First-principles data

DFT-r2SCAN predicts that SrPt5Si2 (Immm) has a real part of the relative permittivity at 633 nm of -3.1 and an optical dielectric constant (imaginary part, 633 nm) of 19.
r2SCAN+rVV10 shifted to the HSE06 gap gives MnPS4 (P-1) a long-wavelength index of refraction of 2.71, a high-frequency relative permittivity of 7.37, a n at 589 nm of 3.04, a long-wavelength Δn of 0.608, a birefringence (λ = 589 nm) of 1.572 and an absorption threshold for vertical transitions at α = 1 μm⁻¹ of 1.38 eV.
r2SCAN+U shifted to the HSE06 gap predicts that Fe2OF3 (Imma) has an index of refraction for a-polarized light (589 nm) of 2.10, a b-axis refractive index at 589 nm of 1.78 and a nc(589 nm) of 1.96.
r2SCAN+rVV10 gives BaZnSiS4 (Fdd2) a conduction-band effective mass of 0.81 m_0.
DFT-r2SCAN gives TaRuRhPd (Pmmm) a D(EF) of 0.64 per eV per atom.
DFT-r2SCAN predicts that La2AgIn (Fm-3m) has a magnetic moment per atom of 0.1 μB/atom.
HSE06 with spin–orbit coupling predicts that Sb2TeSe2 (R3m) has a hole effective mass along the heaviest direction of 0.29 m_0, a density of states effective mass of holes of 0.32 m_0 and a hole effective density of states (Nv) at 300 K of 4.5e+18 cm⁻³.
DFT-r2SCAN predicts that TaMn4Ir (F-43m) has an unscreened Drude plasma energy of 2.07 eV, a first (lowest) plasmon energy of 17.18 eV, a solar energy absorption of an opaque layer of 40 %, a VLT (10 nm film) of 14 % and an absorptive part ε2 of the interband dielectric function averaged from 800 to 2500 nm of 42.
DFT-r2SCAN gives Y2NiGa3 (P3m1) a real part of the relative permittivity at 633 nm of 3.8 and an optical dielectric constant (imaginary part, 633 nm) of 25.
DFT-r2SCAN predicts that YScCuGa (F-43m) has a plasma frequency ωp of 3.30 eV, a √⟨v_F²⟩ of 3.80 ×10⁵ m/s and a bulk resistivity × electron mean free path of 17.8 ×10⁻¹⁶ Ω m².
DFT-r2SCAN predicts that La2HfN2Te2 (I4/mmm) has a DOS effective mass md* of the conduction band of 1.1 m_0, a NC (300 K) of 2.8e+19 cm⁻³, an energy offset of the second conduction band from the first of 0.24 eV, a hole effective mass of 0.50 m_0, a density of states effective mass of holes of 0.81 m_0 and a hole effective density of states (Nv) at 300 K of 1.8e+19 cm⁻³.
DFT-r2SCAN predicts that Ti3PN2 (P63/mmc) has an imaginary part of the interband dielectric function at 0.5 eV of 69, an imaginary part of the interband dielectric function at 0.75 eV of 50, an imaginary part of the interband dielectric function at 1 eV of 50, an imaginary part of the interband dielectric function at 1.25 eV of 62, an imaginary part of the interband dielectric function at 1.5 eV of 39 and an imaginary part of the interband dielectric function at 2 eV of 15.